Calculated properties

## chalcopyrite copper aluminum sulfide, hole-type charge carriers
PBEsol on HSE06 bands + spin-orbit coupling results
carrier drift mobility (300 K): 57 cm²/(V s)
weighted mobility μw at room temperature: 73 cm²/(V s)
diffusivity at room temperature: 1.5 cm²/s
momentum scattering time (300 K): 42 fs
acoustic phonon contribution to resistivity (to the nearest 5%): 5
conductivity effective mass m*c at room temperature: 1.3 m_e

## 3R-silver aluminum oxide, n-type conduction
PBEsol on HSE06 bands results
carrier drift mobility (300 K): 130 cm²/(V s)
weighted mobility μw at room temperature: 70 cm²/(V s)
diffusivity at room temperature: 3.4 cm²/s
momentum scattering time (300 K): 41 fs
acoustic phonon contribution to resistivity (to the nearest 5%): 20
conductivity effective mass m*c at room temperature: 0.54 m_e

## α-gallium(III) nitride, hole-type charge carriers
PBEsol on HSE06 bands + spin-orbit coupling results
carrier drift mobility (300 K): 61 cm²/(V s)
weighted mobility μw at room temperature: 180 cm²/(V s)
diffusivity at room temperature: 1.6 cm²/s
momentum scattering time (300 K): 53 fs
acoustic phonon contribution to resistivity (to the nearest 5%): 40
conductivity effective mass m*c at room temperature: 1.5 m_e

## chalcopyrite ZnSiAs2 [I-42d], holes
PBEsol on HSE06 bands + spin-orbit coupling results
carrier drift mobility in the a direction at room temperature: 570 cm²/(V s)
300 K charge-carrier drift mobility parallel to the c-axis: 940 cm²/(V s)

## sinoite (disilicon dinitride oxide), n-type conduction
PBEsol on HSE06 bands results
carrier drift mobility (300 K): 280 cm²/(V s)
weighted mobility μw at room temperature: 87 cm²/(V s)
diffusivity at room temperature: 7.2 cm²/s
momentum scattering time (300 K): 74 fs
acoustic phonon contribution to resistivity (to the nearest 5%): 10
conductivity effective mass m*c at room temperature: 0.47 m_e

## rutile stannic oxide, hole-type charge carriers
PBEsol on HSE06 bands results
carrier drift mobility (300 K): 20 cm²/(V s)
weighted mobility μw at room temperature: 36 cm²/(V s)
diffusivity at room temperature: 0.52 cm²/s
momentum scattering time (300 K): 18 fs
acoustic phonon contribution to resistivity (to the nearest 5%): 5
conductivity effective mass m*c at room temperature: 1.6 m_e

## 3R-molybdenum(IV) sulfide [R3m], hole-type charge carriers
PBEsol on HSE06 bands results
remark: The mobility isn't shown to be converged with the carriers' mesh of wavevectors
carrier drift mobility in the a direction at room temperature: 410 cm²/(V s)
300 K charge-carrier drift mobility parallel to the c-axis: 200 cm²/(V s)

## wurtzite cadmium selenide, hole-type charge carriers
PBEsol on HSE06 bands + spin-orbit coupling results
carrier drift mobility in the a direction at room temperature: 52 cm²/(V s)
300 K charge-carrier drift mobility parallel to the c-axis: 40 cm²/(V s)

## γ-indium monoselenide, hole-type charge carriers
PBEsol on HSE06 bands + spin-orbit coupling results
carrier drift mobility (300 K): 150 cm²/(V s)
weighted mobility μw at room temperature: 67 cm²/(V s)
diffusivity at room temperature: 3.9 cm²/s
momentum scattering time (300 K): 29 fs
acoustic phonon contribution to resistivity (to the nearest 5%): 15
conductivity effective mass m*c at room temperature: 0.33 m_e

## 2H-molybdenum ditelluride [P63/mmc], hole-type charge carriers
PBEsol on HSE06 bands + spin-orbit coupling results
carrier drift mobility in the a direction at room temperature: 140 cm²/(V s)
300 K charge-carrier drift mobility parallel to the c-axis: 40 cm²/(V s)

## polar orthorhombic zirconium oxide, n-type conduction
PBEsol on HSE06 bands + spin-orbit coupling results
carrier drift mobility (300 K): 5.4 cm²/(V s)
weighted mobility μw at room temperature: 89 cm²/(V s)
diffusivity at room temperature: 0.14 cm²/s
momentum scattering time (300 K): 7.6 fs
acoustic phonon contribution to resistivity (to the nearest 5%): 10
conductivity effective mass m*c at room temperature: 2.5 m_e

## Al4CO4 [Cmc21], electrons
PBEsol on HSE06 bands results
carrier drift mobility (300 K): 230 cm²/(V s)
weighted mobility μw at room temperature: 57 cm²/(V s)
diffusivity at room temperature: 5.9 cm²/s
momentum scattering time (300 K): 53 fs
acoustic phonon contribution to resistivity (to the nearest 5%): 10
conductivity effective mass m*c at room temperature: 0.40 m_e

## wurtzite magnesium selenide [P63mc], n-type conduction
PBEsol on HSE06 bands results
carrier drift mobility in the a direction at room temperature: 310 cm²/(V s)
300 K charge-carrier drift mobility parallel to the c-axis: 280 cm²/(V s)

## wurtzite magnesium telluride, hole-type charge carriers
PBEsol on HSE06 bands + spin-orbit coupling results
carrier drift mobility in the a direction at room temperature: 28 cm²/(V s)
300 K charge-carrier drift mobility parallel to the c-axis: 31 cm²/(V s)

## α-germanium monoselenide, n-type conduction
PBEsol on HSE06 bands + spin-orbit coupling results
remark: Along at least one direction, the mobility isn't converged
carrier drift mobility (300 K): 61 cm²/(V s)
weighted mobility μw at room temperature: 43 cm²/(V s)
diffusivity at room temperature: 1.6 cm²/s
momentum scattering time (300 K): 19 fs
conductivity effective mass m*c at room temperature: 0.55 m_e
all-valley density-of-states mass m_DOS at room temperature: 0.80 m_e

## ceria (cerium(IV) oxide), n-type conduction
PBEsol on HSE06 bands + spin-orbit coupling results
remark: At their thermal speed the carriers would travel less than 0.5 nm between collisions, so transport in bands, which the calculation assumes, doesn't hold
carrier drift mobility (300 K): 2.4 cm²/(V s)
weighted mobility μw at room temperature: 170 cm²/(V s)
diffusivity at room temperature: 0.062 cm²/s
momentum scattering time (300 K): 8.2 fs
acoustic phonon contribution to resistivity (to the nearest 5%): 0.00
conductivity effective mass m*c at room temperature: 6.0 m_e

## AgCd2InS4 [I-42m], hole-type charge carriers
PBEsol on HSE06 bands + spin-orbit coupling results
carrier drift mobility in the a direction at room temperature: 33 cm²/(V s)
300 K charge-carrier drift mobility parallel to the c-axis: 53 cm²/(V s)

## zinc-blende beryllium telluride, hole-type charge carriers
PBEsol on HSE06 bands + spin-orbit coupling results
carrier drift mobility (300 K): 520 cm²/(V s)
weighted mobility μw at room temperature: 260 cm²/(V s)
diffusivity at room temperature: 13 cm²/s
momentum scattering time (300 K): 120 fs
acoustic phonon contribution to resistivity (to the nearest 5%): 30
conductivity effective mass m*c at room temperature: 0.40 m_e

## orthorhombic tantalum(V) nitride, n-type conduction
PBEsol on HSE06 bands results
remark: Along at least one direction, the mobility isn't converged; The power factor isn't converged with the carriers' mesh of wavevectors
carrier drift mobility (300 K): 190 cm²/(V s)
weighted mobility μw at room temperature: 140 cm²/(V s)
diffusivity at room temperature: 4.9 cm²/s
momentum scattering time (300 K): 51 fs
conductivity effective mass m*c at room temperature: 0.47 m_e
all-valley density-of-states mass m_DOS at room temperature: 0.81 m_e

## HfO2 [P42/nmc], electrons
PBEsol on HSE06 bands results
carrier drift mobility (300 K): 21 cm²/(V s)
weighted mobility μw at room temperature: 20 cm²/(V s)
diffusivity at room temperature: 0.54 cm²/s
momentum scattering time (300 K): 11 fs
acoustic phonon contribution to resistivity (to the nearest 5%): 5
conductivity effective mass m*c at room temperature: 0.91 m_e

## wurtzite zinc(II) selenide [P63mc], n-type conduction
PBEsol on HSE06 bands results
carrier drift mobility (300 K): 770 cm²/(V s)
weighted mobility μw at room temperature: 39 cm²/(V s)
diffusivity at room temperature: 20 cm²/s
momentum scattering time (300 K): 63 fs
acoustic phonon contribution to resistivity (to the nearest 5%): 0.00
conductivity effective mass m*c at room temperature: 0.14 m_e

## hexagonal yttrium(III) oxide [P-3m1], hole-type charge carriers
PBEsol on HSE06 bands results
carrier drift mobility (300 K): 23 cm²/(V s)
weighted mobility μw at room temperature: 27 cm²/(V s)
diffusivity at room temperature: 0.59 cm²/s
momentum scattering time (300 K): 15 fs
acoustic phonon contribution to resistivity (to the nearest 5%): 5
conductivity effective mass m*c at room temperature: 1.1 m_e

## zinc-blende gallium(III) phosphide [F-43m], hole-type charge carriers
PBEsol on HSE06 bands + spin-orbit coupling results
remark: The power factor isn't converged with the carriers' mesh of wavevectors
carrier drift mobility (300 K): 270 cm²/(V s)
weighted mobility μw at room temperature: 220 cm²/(V s)
diffusivity at room temperature: 7.0 cm²/s
momentum scattering time (300 K): 75 fs
acoustic phonon contribution to resistivity (to the nearest 5%): 25
conductivity effective mass m*c at room temperature: 0.49 m_e

## 3R-molybdenum diselenide [R3m], hole-type charge carriers
PBEsol on HSE06 bands results
remark: The mobility isn't shown to be converged with the carriers' mesh of wavevectors
carrier drift mobility (300 K): 180 cm²/(V s)
weighted mobility μw at room temperature: 140 cm²/(V s)
diffusivity at room temperature: 4.7 cm²/s
momentum scattering time (300 K): 90 fs
conductivity effective mass m*c at room temperature: 0.87 m_e
all-valley density-of-states mass m_DOS at room temperature: 0.86 m_e

## chalcopyrite AGS [I-42d], n-type conduction
PBEsol on HSE06 bands results
carrier drift mobility (300 K): 500 cm²/(V s)
weighted mobility μw at room temperature: 43 cm²/(V s)
diffusivity at room temperature: 13 cm²/s
momentum scattering time (300 K): 58 fs
acoustic phonon contribution to resistivity (to the nearest 5%): 5
conductivity effective mass m*c at room temperature: 0.20 m_e

## alpha-quartz silicon dioxide, hole-type charge carriers
PBEsol on HSE06 bands + spin-orbit coupling results
remark: At their thermal speed the carriers would travel less than 0.5 nm between collisions, so transport in bands, which the calculation assumes, doesn't hold
carrier drift mobility (300 K): 1.8 cm²/(V s)
weighted mobility μw at room temperature: 63 cm²/(V s)
diffusivity at room temperature: 0.047 cm²/s
momentum scattering time (300 K): 4.7 fs
acoustic phonon contribution to resistivity (to the nearest 5%): 20
conductivity effective mass m*c at room temperature: 4.6 m_e

## yttrium orthovanadate [I41/amd], n-type conduction
PBEsol on HSE06 bands results
carrier drift mobility (300 K): 22 cm²/(V s)
weighted mobility μw at room temperature: 26 cm²/(V s)
diffusivity at room temperature: 0.57 cm²/s
momentum scattering time (300 K): 14 fs
acoustic phonon contribution to resistivity (to the nearest 5%): 0.00
conductivity effective mass m*c at room temperature: 1.2 m_e

## ordered Sn0.25Ge0.75O2 [Immm], n-type conduction
PBEsol on HSE06 bands results
carrier drift mobility in the a direction at room temperature: 400 cm²/(V s)
μ_drift (∥ b, 300 K): 330 cm²/(V s)
300 K charge-carrier drift mobility parallel to the c-axis: 250 cm²/(V s)

## Sb2TeSe2 [R3m], hole-type charge carriers
PBEsol on HSE06 bands + spin-orbit coupling results
remark: The mobility isn't shown to be converged with the carriers' mesh of wavevectors; Its two meshes differ by a factor of 1.5 or more, so the mobility and what follows from it may be far off; The power factor isn't converged with the carriers' mesh of wavevectors
carrier drift mobility (300 K): 450 cm²/(V s)
weighted mobility μw at room temperature: 120 cm²/(V s)
diffusivity at room temperature: 12 cm²/s
momentum scattering time (300 K): 58 fs
conductivity effective mass m*c at room temperature: 0.23 m_e
all-valley density-of-states mass m_DOS at room temperature: 0.41 m_e

## rutile GeO2 [P42/mnm], electrons
PBEsol on HSE06 bands results
carrier drift mobility (300 K): 410 cm²/(V s)
weighted mobility μw at room temperature: 59 cm²/(V s)
diffusivity at room temperature: 11 cm²/s
momentum scattering time (300 K): 65 fs
acoustic phonon contribution to resistivity (to the nearest 5%): 5
conductivity effective mass m*c at room temperature: 0.28 m_e

## 2H-tungsten telluride, hole-type charge carriers
PBEsol on HSE06 bands + spin-orbit coupling results
carrier drift mobility in the a direction at room temperature: 920 cm²/(V s)
300 K charge-carrier drift mobility parallel to the c-axis: 180 cm²/(V s)

## 2H delafossite copper(I) aluminate, hole-type charge carriers
PBEsol on HSE06 bands results
carrier drift mobility in the a direction at room temperature: 12 cm²/(V s)
300 K charge-carrier drift mobility parallel to the c-axis: 2.1 cm²/(V s)